Computed values

| Compound | Space group | Functional | Result |
|---|---|---|---|
| monoclinic Ru1 Y5 | C2/m | r2SCAN meta-GGA | minimum yttrium–ruthenium bond distance d_min 2.86 Å; minimum Y–Y interatomic distance 3.34 Å |
| orthorhombic K1 Pa1 Pd1 S3 | Cmcm | r2SCAN meta-GGA | minimum palladium–sulfur bond distance d_min 2.41 Å; minimum protactinium–sulfur bond distance d_min 2.70 Å; minimum potassium–sulfur bond distance d_min 3.21 Å |